Computed values

compound, symmetry, theory, result
GdNiO₂, C2/m, HSE06, HSE06 Young's modulus 69 GPa; HSE06 shear modulus G 25 GPa; bulk modulus of elasticity 119 GPa
Mn₂SiO₆, P4₂/mnm, HSE06, HSE06 Young's modulus 418 GPa; elastic shear modulus 167.2 GPa; HSE06 bulk modulus 278 GPa
ZnNiO₂, I4₁/amd, HSE06, HSE06 Young's modulus 239 GPa; HSE06 shear modulus G 92 GPa; bulk modulus of elasticity 200 GPa
Lu₂Sc₆AlN₉, R-3, HSE06, HSE06 Young's modulus 383 GPa; elastic shear modulus 160 GPa; HSE06 bulk modulus 210 GPa
Al₆WO₁₂, R32, HSE06, HSE06 Young's modulus 415 GPa; HSE06 shear modulus G 168 GPa; bulk modulus of elasticity 260 GPa
GaAl₂V₃O₁₂, P-1, HSE06, HSE06 Young's modulus 154 GPa; elastic shear modulus 60 GPa; bulk modulus of elasticity 122 GPa; minimum shear modulus 46.9 GPa
BiFeO₄, I4₁md, HSE06, HSE06 Young's modulus 210 GPa; HSE06 shear modulus G 81 GPa; bulk modulus of elasticity 175 GPa
Ag₂NiF₄, Pbam, HSE06, HSE06 Young's modulus 39 GPa; HSE06 shear modulus G 14 GPa; HSE06 bulk modulus 67 GPa; acoustic impedance Z 22.6 MRayl
NiAl2SiO6, R3, HSE06, HSE06 Young's modulus 380 GPa; elastic shear modulus 151.5 GPa; HSE06 bulk modulus 257 GPa
SrLa₂Al₂SiO₉, I4/mmm, HSE06, HSE06 Young's modulus 354 GPa; HSE06 shear modulus G 145 GPa; bulk modulus of elasticity 212 GPa
ZrTa₂O₆, P2₁/c, HSE06, HSE06 Young's modulus 242 GPa; HSE06 shear modulus G 92 GPa; bulk modulus of elasticity 218 GPa